Task: estimate the SevenNet-0 (machine-learned potential) result for the (010) surface of Ni2Si in Pnma (7.4 Å film).
Answer: surface energy 1.67 J/m²

Q: What does PBE+D4 give for monoclinic Ga2Al4Tl6S3Se9 in Cm (remark: doubtful: it includes the strain energy of another functional's geometry)?
A: The formation energy is -0.36 eV per atom.

Q: What does PBE give for the (100) monoclinic Si surface in C2/m (10.4 Å film, hydrogen-capped)?
A: The calculated smallest direct gap is 1.185 eV.
Measurements on bulk Si (diamond structure, Fd-3m) find a smallest direct gap of 3.35 eV (at Gamma point).

Q: What does PBE give for the (010) orthorhombic PtSi surface in Pnma (3.6 Å film)?
A: The work function is 5.03 eV.
Experimentally, PtSi (Pnma) has a work function of 5.4 eV (approximate mid-value of reported values).

Q: What does PBEsol give for HfGe2SiO8 in P2/m?
A: The lattice constant a is 4.444 Å, the lattice constant b is 2.921 Å, the lattice constant c is 9.002 Å, the density is 6.818 g/cm³, the mean distance to the nearest neighbour is 1.871 Å and the mean distance from Hf to its 6 nearest neighbours is 2.038 Å.

Q: What does PBE give for a neutral N vacancy (site 2 of 8) in GeSi5N8 in Pm (28-atom cell)?
A: The largest spin moment on one atom is 0.152 μB.

Q: What does r2SCAN give for the (010) Co2Si-type Ni2Ge surface (5.8 Å film)?
A: The density of states within about 0.2 eV of the Fermi level is 0.713 states/eV per atom.

Task: estimate the PBEsol result for neutral V_{Zr} in hexagonal Zr3O in P6322 (24-atom cell).
Answer: mean outward shift of the defect site's first shell of neighbours 0.105 Å and largest shift of a host atom 0.126 Å

Task: estimate the MS2 result for hexagonal HfWSe2Te2 in P-6m2.
Answer: density of states within about 0.4 eV of the Fermi level 0.426 states/eV per atom

Task: estimate the WC result for trigonal Ge2Si3C3Sn2 in P3m1.
Answer: density of states within about 0.4 eV of the Fermi level 0.084 states/eV per atom

Task: estimate the PBEsol result for a (010)-oriented film of ordered Sc0.5In0.5N (about 9 Å thick).
Answer: electron affinity 2.79 eV

Q: What does PBEsol give for the (010) orthorhombic ordered Mg0.25Cd0.75O surface in Amm2 (8.6 Å film)?
A: The electron affinity is 4.62 eV.